r²SCAN run on Al4CuNi2Co [R-3m], Ag replacing Ni (Ag_Ni), 1 in 8 finished: density of states within about 0.4 eV of the Fermi level = 0.370 states/eV per atom
WC run on Zn2CdMgTe4 [P3m1], Bi replacing Te (Bi_Te) (next to 4 Zn), 1 in 16 (remark: doubtful: it includes the strain energy of another functional's geometry) finished: substitution energy = 1.87 eV
r²SCAN run on Nb24Te7Br [R3], close pair finished: shortest distance between the two Br atoms = 4.733 Å
r²SCAN run on Ga3Pd4Ge [R3] finished: density of states within about 0.4 eV of the Fermi level = 0.225 states/eV per atom
HSEsol run on CaSr2Ba3O6 [P-62m] (remark: doubtful: it includes the strain energy of another functional's geometry) finished: energy of mixing from BaSrO2 and BaCaO2 in the P-6m2 structure = 3.449 meV/atom
r²SCAN run on Zn3Pt4Ta [P4/mmm], neutral antisite Pt on the Zn sublattice (Pt_Zn) (site 2 of 2), 32-atom cell, from the pure elements finished: formation energy = 1.13 eV
rev-vdW-DF2 run on WReS2Se2 [Cm] finished: formation energy = -0.51 eV per atom
SOGGA11 run on Sn2TiZrS8 [P2/m], Sb replacing S (Sb_S) (next to 2 Sn and 1 Zr), 1 in 16 finished: density of states within about 0.4 eV of the Fermi level = 0.269 states/eV per atom